## tetragonal AlNaGe (P4/nmm, tetragonal)
HSE06 with spin–orbit coupling results
intrinsic a-axis thermopower at 300 K: 30 μV K⁻¹
intrinsic a-axis thermopower at 600 K: 49 μV K⁻¹
intrinsic a-axis thermopower at 900 K: 52 μV K⁻¹
Seebeck coefficient S$_c$ of the undoped material at 300 K: 64 μV K⁻¹
Seebeck coefficient S$_c$ of the undoped material at 600 K: 94 μV K⁻¹
Seebeck coefficient S$_c$ of the undoped material at 900 K: 83 μV K⁻¹

## SeS (P1)
r2SCAN with spin–orbit coupling results
Seebeck coefficient S of the undoped material at 900 K: 217 μV K⁻¹

## BaPb (Cmcm)
HSE06 with spin–orbit coupling results
intrinsic a-axis thermopower at 300 K: 3 μV K⁻¹
intrinsic a-axis thermopower at 600 K: 8 μV K⁻¹
intrinsic a-axis thermopower at 900 K: 15 μV K⁻¹
Seebeck coefficient S$_b$ of the undoped material at 300 K: -34 μV K⁻¹
Seebeck coefficient S$_b$ of the undoped material at 600 K: -69 μV K⁻¹
Seebeck coefficient S$_b$ of the undoped material at 900 K: -101 μV K⁻¹

## monoclinic AuAgO$_2$ (P2$_1$/c, monoclinic)
HSE06 with spin–orbit coupling results
Seebeck coefficient S of the undoped material at 900 K: -427 μV K⁻¹

## SrIr2Ge2 (I4/mmm)
r2SCAN with spin–orbit coupling results
remark: The undoped crystal's own electrons and holes change the coefficient by 10 μV/K or more up to 10²¹ per cm³ at 300 K, up to 10²¹ at 600 K and up to 10²¹ at 900 K, and the second set's often at heavier doping and lower temperature too. Those values, of which some even have their sign reversed, hang on the overlap, and on giving electrons and holes the same relaxation time. HSE06 gives these bands no gap
Seebeck coefficient S of the undoped material at 300 K: 0 μV K⁻¹
Seebeck coefficient S of the undoped material at 600 K: -1 μV K⁻¹
Seebeck coefficient S of the undoped material at 900 K: -2 μV K⁻¹

## monoclinic Sb$_2$AsS$_2$ (C2/m, monoclinic)
HSE06 with spin–orbit coupling results
thermopower S (undoped, best-conducting direction, 300 K): -584 μV K⁻¹
thermopower S (undoped, best-conducting direction, 600 K): -360 μV K⁻¹
thermopower S (undoped, best-conducting direction, 900 K): -288 μV K⁻¹
300 K undoped thermopower along the axis of second-highest σ: 766 μV K⁻¹
600 K undoped thermopower along the axis of second-highest σ: 464 μV K⁻¹
900 K undoped thermopower along the axis of second-highest σ: 326 μV K⁻¹

## SrCa3Si2 (Pmc21)
HSE06 with spin–orbit coupling results
intrinsic a-axis thermopower at 600 K: -683 μV K⁻¹
intrinsic a-axis thermopower at 900 K: -465 μV K⁻¹
Seebeck coefficient S$_b$ of the undoped material at 600 K: -500 μV K⁻¹
Seebeck coefficient S$_b$ of the undoped material at 900 K: -417 μV K⁻¹
Seebeck coefficient S$_c$ of the undoped material at 600 K: 384 μV K⁻¹
Seebeck coefficient S$_c$ of the undoped material at 900 K: 171 μV K⁻¹

## monoclinic CdBiS$_2$Br (C2/m, monoclinic)
r2SCAN with spin–orbit coupling results
Seebeck coefficient S of the undoped material at 900 K: -167 μV K⁻¹

## monoclinic Pt$_2$NiSe$_6$ (C2/m, monoclinic)
HSE06 with spin–orbit coupling results
thermopower S (undoped, best-conducting direction, 300 K): 4 μV K⁻¹
thermopower S (undoped, best-conducting direction, 600 K): 1 μV K⁻¹
thermopower S (undoped, best-conducting direction, 900 K): 5 μV K⁻¹
300 K undoped thermopower along the axis of second-highest σ: -258 μV K⁻¹
600 K undoped thermopower along the axis of second-highest σ: -177 μV K⁻¹
900 K undoped thermopower along the axis of second-highest σ: -121 μV K⁻¹

## tetragonal ZnCaSrN$_2$ (I4mm, tetragonal)
r2SCAN with spin–orbit coupling results
remark: The undoped crystal's own electrons and holes change the coefficient by 10 μV/K or more up to 10¹⁸ per cm³ at 900 K, and the second set's often at heavier doping and lower temperature too. Those values hang on the gap, and on giving electrons and holes the same relaxation time. r2SCAN usually makes a gap too narrow. HSE06 gives these bands a gap of 1.68 eV
intrinsic a-axis thermopower at 600 K: 148 μV K⁻¹
intrinsic a-axis thermopower at 900 K: 129 μV K⁻¹
Seebeck coefficient S$_c$ of the undoped material at 600 K: -1053 μV K⁻¹
Seebeck coefficient S$_c$ of the undoped material at 900 K: -833 μV K⁻¹

## tetragonal CdAg$_2$SiS$_4$ (I-42m, tetragonal)
r2SCAN with spin–orbit coupling results
intrinsic a-axis thermopower at 900 K: -512 μV K⁻¹
Seebeck coefficient S$_c$ of the undoped material at 900 K: -759 μV K⁻¹

## chalcopyrite cadmium tin phosphide (I-42d, tetragonal)
HSE06 with spin–orbit coupling results
intrinsic a-axis thermopower at 900 K: -417 μV K⁻¹
Seebeck coefficient S$_c$ of the undoped material at 900 K: -420 μV K⁻¹

## Ag6TaVS8 (P-4m2)
r2SCAN with spin–orbit coupling results
remark: The undoped crystal's own electrons and holes change the coefficient by 10 μV/K or more up to 10¹⁸ per cm³ at 900 K, and the second set's often at heavier doping and lower temperature too. Those values hang on the gap, and on giving electrons and holes the same relaxation time. r2SCAN usually makes a gap too narrow. HSE06 gives these bands a gap of 1.84 eV
Seebeck coefficient S of the undoped material at 600 K: 717 μV K⁻¹
Seebeck coefficient S of the undoped material at 900 K: 549 μV K⁻¹

## monoclinic Sm$_4$N$_2$S$_3$ (C2/m, monoclinic)
r2SCAN with spin–orbit coupling results
Seebeck coefficient S of the undoped material at 900 K: -9 μV K⁻¹

## TiP-type HfAs
HSE06 with spin–orbit coupling results
Seebeck coefficient S of the undoped material at 300 K: -21 μV K⁻¹
Seebeck coefficient S of the undoped material at 600 K: -28 μV K⁻¹
Seebeck coefficient S of the undoped material at 900 K: -29 μV K⁻¹

## tetragonal palladium oxide
r2SCAN with spin–orbit coupling results
remark: The undoped crystal's own electrons and holes change the coefficient by 10 μV/K or more up to 10²¹ per cm³ at 300 K, up to 10²¹ at 600 K and up to 10²¹ at 900 K, and the second set's often at heavier doping and lower temperature too. Those values hang on the overlap, and on giving electrons and holes the same relaxation time. r2SCAN can close a real gap
Seebeck coefficient S of the undoped material at 300 K: 17 μV K⁻¹
Seebeck coefficient S of the undoped material at 600 K: 24 μV K⁻¹
Seebeck coefficient S of the undoped material at 900 K: 26 μV K⁻¹